Compound, Space group, System, Method, Remark, Result
Ga8P7Sb, I-42m, +0.8% biaxial strain in the (001) plane, mTASK, -, calculated smallest direct gap 2.266 eV
rhombohedral Sc8AsP3Se4, R-3m, -, r2SCAN+SOC, -, V/N 19.8 A^3/atom
tetragonal cobalt iron silicide Co2FeSi, P42/mmc, -, DFT-PBEsol, -, V/N 10.6 A^3/atom
rhombohedral TiSHCl, R3m, -, rVV10, -, hole conductivity effective mass (directional harmonic mean) 1.237 m_0; optical transition energy (median) 3.834 eV
hexagonal potassium tin phosphide KSnP, P63mc, -, DFT-PBEsol, doubtful, ε_s 12.2
Ta3Co7FeAl, P3m1, -, DFT (r2SCAN), -, electronic density of states near the Fermi level (within about 0.4 eV) 1.019 states/eV per atom; DOS spin polarization near E_F -23.08 %; largest single-site spin moment (m_max) 2.642 μB
CaLaCo4As4, P4/mmm, -, PBEsol+SOC, -, total magnetic moment per atom 0.30 μB per atom
orthorhombic Ta-Ni compound TaNi, Pnma, -, PET-OMat-S (machine-learned potential), without LO-TO splitting, highest optical phonon frequency at Γ 267 cm-1